Crystal	Symmetry	System	Method	Remark	ΔH$_f$ [eV atom⁻¹]
BaInSnH	P3m1	-	r2SCAN+D3(BJ)	doubtful: it includes the strain energy of another functional's geometry	-0.6
TiIrRhZn	F-43m	-	OFR2	doubtful: it includes the strain energy of another functional's geometry	-0.8
CdCoNiIn	F-43m	-	LDA	not the ground state	0.0
silicon disulfide	-	nanosheet	PET-OMat-S+D3(BJ) (machine-learned potential)	-	-0.7
W$_2$IrPt$_5$	Amm2	-	LDA	doubtful: it includes the strain energy of another functional's geometry	-0.2
TaNb3Ni4	I4mm	-	HSE06	-	-0.2
Sr2FeRuO6	Fm-3m	-	PBEsol	doubtful	-2.0
Ba4Sr6PdPt	Pmmn	2 + 2 superlattice	PBEsol	-	-0.2
ZrCuGeP	P4/nmm	-	r²SCAN	-	-0.8
LaZrScSi	Amm2	1 + 1 superlattice	PET-MAD-S 1.6 (machine-learned potential)	-	-0.5
ordered Ta$_{1.5}$Nb$_{1.5}$Pt	R32	m/n superlattice, m = 1, n = 1	r²SCAN	-	-0.5
YPtGe$_2$	Cmcm	-	vdW-DF-cx	doubtful: it includes the strain energy of another functional's geometry	-0.9
A15 Ta$_3$Ge	Pm-3n	-	r²SCAN	-	-0.2
RbTlK$_2$Cd$_2$O$_4$	P4mm	m/n superlattice, m = 1, n = 1	SevenNet-l3i5+D3(BJ) (machine-learned potential)	-	-1.0
HfZrNi4Si4	Cmmm	1 + 1 superlattice	optPBE-vdW	-	-0.7
TaNb$_2$SiGe	Cmmm	m/n superlattice, m = 2, n = 2	r²SCAN	-	-0.6